With DFT (r2SCAN), we obtain for a Zn atom (bonded to 4 O; 3.11 Å from the defect) at an O vacancy (charge 0; the missing O was bonded to 1 In, 1 Ga and 1 Zn; nearest metals Ga at 1.6 Å, In at 1.8 Å, Zn at 1.9 Å, Zn at 3.1 Å and Zn at 3.1 Å) in InGaZnO$_{4}$ (amorphous, low density, 5.53 g/cm³) (remark: such values missed their lab check; a learned potential made the glass; includes a lasting rearrangement of the glass) a QCC C_Q for Zn-67 of -17.1 MHz and a quadrupole asymmetry parameter η of 0.21.
With HSE06 on r2SCAN geometries, we obtain for a Zn atom (bonded to 5 O; 3.70 Å from the defect) at interstitial H (charge -1; as a hydroxyl; nearest metals Zn at 2.4 Å, Zn at 2.4 Å, Zn at 2.6 Å, Zn at 2.7 Å and In at 2.7 Å) in amorphous In-Ga-Zn-O (In:Ga:Zn = 1:3:6) (remark: such values missed their lab check; a learned potential made the glass; it may ionize in a larger cell; metals trap two of the electrons, and in HSE06 such forms are almost never as stable as charge +1) a QCC C_Q for Zn-67 of 9.9 MHz.